Computed values

- LaRu2P2 [Fmmm]: r2SCAN atomic volume 17.8 Å^3/atom
- Ga$_4$InP$_5$ [I-4m2, no. 119]: r2SCAN atomic volume 21.3 Å^3/atom
- NaSbSe2 [R-3m], +0.75% biaxial strain in the (11-20) plane: PET-OMat-S (machine-learned potential) atomic volume 26.7 Å^3/atom
- Pt$_{10}$RhIr [I4/mmm, no. 139], at 3 GPa: SevenNet-0 (machine-learned potential) atomic volume 15.3 Å^3/atom
- In$_2$Pd [I4/mcm, no. 140], -1.6% equibiaxial strain in (100): PBEsol atomic volume 19.8 Å^3/atom
- Sb4Te4SeS3 [P1]: PBEsol atomic volume 28.3 Å^3/atom
- PtMg$_2$O$_4$ [Pbam, no. 55]: optB86b-vdW atomic volume 10.3 Å^3/atom
- Sn$_3$Ge$_5$ [R3m, no. 160]: vdW-DF-C09 atomic volume 28.1 Å^3/atom
- RbK2Cu3As2 [R-3m]: r2SCAN atomic volume 25.0 Å^3/atom
- Al$_3$Fe$_2$Mn [P4/mmm, no. 123], at 8 GPa: PET-OMat-S (machine-learned potential) atomic volume 11.6 Å^3/atom
- SrHfO3 [Cmcm], +1.5% biaxial strain in the (001) plane: PBEsol atomic volume 13.6 Å^3/atom
- zirconium(IV) selenide [R-3m, no. 166], -0.75% equibiaxial strain in (0001): LDA atomic volume 24.4 Å^3/atom